At the SevenNet-l3i5+D3(BJ) (machine-learned potential) level, Cd4SnSiO8 [P2/m] shows an average volume per atom of 12.1 A^3/atom.
According to r²SCAN+D3(BJ), Sn2PSe2 [R-3m] (+1.6% uniaxial strain along [11-20]) has an average volume per atom of 24.4 A^3/atom.
At the HSE level, HfTiZr2O2 [P1] (at 3 GPa) shows an average volume per atom of 14.6 A^3/atom.
At the GGA-PBEsol level, Pd2NiSn4 [R-3m] (uniaxially strained by +1.5% along [1-100]) shows an average volume per atom of 20.0 A^3/atom.
At the PET-OMat-S (machine-learned potential) level, Fe3Co2 [P-3m1] shows an average volume per atom of 12.8 A^3/atom.
According to GGA-PBEsol, BaMn2F6 [P-31m] has an average volume per atom of 16.3 A^3/atom.
According to r²SCAN, PtRu8 [I4/mmm] has an average volume per atom of 13.7 A^3/atom.
At the BEEF-vdW level, CaCuGa6 [P4/mmm] (at a pressure of 5 GPa) shows an average volume per atom of 18.2 A^3/atom.
According to MACE-MPA-0+D3(BJ) (machine-learned potential), ordered GaTe0.5Se0.5 [P3m1] (P3m1-type order, 0% pairs of dissimilar atoms) has an average volume per atom of 26.9 A^3/atom.
At the LDA level, Sr2ZnO2Cl2 [C2/m] shows an average volume per atom of 18.9 A^3/atom.
According to PET-OMat-S (machine-learned potential), ScRh2CuB [P4/mmm] has an average volume per atom of 13.7 A^3/atom.
According to r²SCAN, ScRhIn5 [P4/mmm] has an average volume per atom of 21.8 A^3/atom.
According to GGA-PBEsol, Zn2Sb2O7 [C2/m] (uniaxially strained by +2.4% along [001]) has an average volume per atom of 14.5 A^3/atom.
At the r²SCAN level, LaLiGa [P63/mmc] shows an average volume per atom of 23.6 A^3/atom.
According to HSE, Sc2BiS [R-3m] has an average volume per atom of 21.7 A^3/atom.
According to HSE, V3Fe2 [C2/m] has an average volume per atom of 11.7 A^3/atom.
According to GGA-PBEsol, BeAg2PbSe4 [I-4] has an average volume per atom of 24.5 A^3/atom.
At the r²SCAN level, In4AlAsSb4 [R3m] (-0.5% biaxial strain parallel to (0001)) shows an average volume per atom of 32.4 A^3/atom.
At the GGA-PBEsol level, SrSnS3 [Cmcm] shows an average volume per atom of 22.4 A^3/atom.
At the PET-OMAD-S (machine-learned potential) level, ordered Hf0.75Zr0.25O2 [I-42m] (+1% biaxial strain parallel to (001)) shows an average volume per atom of 11.1 A^3/atom.
At the vdW-DF2 level, SnGe4Si7 [P3m1] (+1.5% biaxial strain in the (0001) plane) shows an average volume per atom of 24.7 A^3/atom.
According to HSE, CaNiCl4 [I4/mcm] has an average volume per atom of 22.5 A^3/atom.
According to GGA-PBEsol, InGa2AlSb4 [P-42m] has an average volume per atom of 30.2 A^3/atom.
At the GGA-PBEsol level, NbCoAl [P-62m] shows an average volume per atom of 14.0 A^3/atom.